Computed values

[RPBE//rev-vdW-DF2] Si3H8* + Cl* → SiH3SiH2SiH2* + HCl* on Si-terminated RhSi(011) (MnP-type, b < a < c) (remark: not checked against measurements): reaction energy E_rxn, non-interacting separate adsorbates = 0.26 eV
[r²SCAN] amorphous InGaZnO4 of low density (5.53 g/cm³), O atom (bonded to 2 In and 2 Zn; 2.68 Å from the defect) at an O vacancy holding one H (charge +1; as H on metal; the missing O was bonded to 3 In and 1 Ga; nearest metals Ga at 1.9 Å, In at 2.3 Å, In at 2.4 Å, In at 2.5 Å and In at 3.0 Å) (remark: not checked against measurements; a learned potential made the glass; without the cell's charged background, about 0.2 eV higher per unit of positive charge; with the core hole its sign may differ): initial-state O 1s core-level binding energy shift relative to the O average in the defect-free film = 0.15 eV, initial-state ΔBE(O 1s) vs. the same atom without the defect = 0.34 eV
[r2SCAN+rVV10//rev-vdW-DF2] reaction Ru(CH3C(O)CHC(CH2)O)(acac)2* → Ru(acac)2* + CH3C(O)CHC(CH2)O* on Ru(0001), acac: acetylacetonate (remark: this method puts whole depositions too far uphill; close to its periodic image, so may depend on the cell's size): reaction energy E_rxn, non-interacting separate adsorbates = -0.44 eV
[DD-PBE0] H_i defect in amorphous In-Ga-Zn oxide, cation ratio In:Ga:Zn = 2:1:3, model 1 (162 atoms/cell), Fermi level at E_C, reservoir ½H2 (remark: a learned potential made the glass; not checked against measurements): ΔE_f of the most stable configuration among the sites, q = +1 = -1.06 eV, formation energy E_f at the most favorable site for charge -1, with the -1 state restricted to the hydride = 0.39 eV
[binary-encounter-Bethe (BEB) theory on Hartree-Fock orbitals with an ωB97M-V threshold] gaseous Pt(MeCp)Me2, name: dimethyl(methylcyclopentadienyl)platinum (remark: not checked against measurements; Hartree-Fock's electronic state may differ from DFT's): maximum total EI cross section = 25.1 Å², electron energy at the ionization cross section maximum = 75 eV
[transition-state theory on rev-vdW-DF2//r2SCAN+rVV10] methylated a-SiO2 representing SiOCH, with surface densities of 2.8 nm⁻² for Si-CH3 and 1.4 nm⁻² for OH, reaction OH* + ethanedithiol → C2H5S2* + H2O (ethanedithiol = 1,2-ethanedithiol), 1.45 nm² surface unit cell, gas-phase pressure of 10 Pa (remark: this method missed its lab check on sticking probabilities; a lower path may exist; one patch of a glass that a learned potential made; the slab may have a lower form; with estimated vibrations): Arrhenius parameter E_a for the rate constant from the adsorbed state at 250 °C = 1.64 eV, lg(k/s⁻¹) for the reaction starting from the adsorbed state, 250 °C = -4.0, log10 k_r (reverse reaction, k_r in s⁻¹) at 250 °C = 4.5, log10 of the reaction probability per impingement at T = 250 °C = -14.0
[RPBE//PBE0-D3(BJ)] gas-phase reaction Al(N(CH3)2)2Cl → Al(N(CH3)2)Cl + N(CH3)2 (remark: not checked against measurements): molar enthalpy of reaction at 298 K = 309.3 kJ/mol
[LDA] cerium-doped HfO2, orthorhombic, space group Pbcn (No. 60), 6.25% cation-site doping, in-plane cell vectors of the polar phase's (001) plane scaled by -2% biaxial strain, own orientation of lowest energy, one special quasi-random Hf30Ce2O64 cell (remark: not checked against measurements): pseudocubic lattice parameter, shortest axis = 4.906 angstrom, pseudocubic lattice parameter b_pc, with a_pc ≤ b_pc ≤ c_pc = 5.096 angstrom, max(a_pc, b_pc, c_pc) = 5.640 angstrom
[r2SCAN+rVV10//rev-vdW-DF2] SiN(CH3)2 adsorbed on Ru/Si-terminated CsCl-type RuSi(110) (remark: the same calculation in rev-vdW-DF2 missed its lab check): E_f (vs. CH4(g), NH3(g), SiH4(g), H2(g)) = 0.54 eV
[LAK + Landauer transport] fcc Cu(111) / Ti-terminated C49 TiSi2(010) junction, layers bottom-up, 16:7 surface cells, max. strain 0.5%, close-packed directions parallel (remark: the same calculation in r2SCAN missed its lab check on sharp joins of pure metals; an idealized interface): resistance–area product (RA) = 9.45 fΩ m², mean probability of electron backscattering into the lower Cu for incidence from that side = 92.6 %, average reflection probability of electrons arriving from the overlying TiSi2 = 62.2 %, area-normalized Landauer conductance = 0.08195 ×10¹⁵ S/m²
[ωB97X-D3(BJ)] the transition state of the gas-phase reaction WF6 + C6H5OH → W(OC6H5)F5 + HF, singlet path; second reactant: a molecular model of a phenolic hydroxyl; surface modeled: an oxidised carbon mask, or a resist: abs(ν_imag) = 331 1/cm, Hirshfeld charge of the first reactant fragment = -0.09 e
[r2SCAN+rVV10 on rescaled r2SCAN geometries] NiSi (nickel monosilicide) (space group Pnma), point defect P_i, P kicks out one Ni and occupies its site, PH3 and H2 partial pressures of 1 bar each, neglecting compound formation (remark: not checked against measurements): log₁₀ solubility of P (P/host atomic ratio) at 100 °C = -34.3, log₁₀ solubility of P (P/host atomic ratio) at 400 °C = -18.8, log₁₀ solubility of P (P/host atomic ratio) at 800 °C = -11.5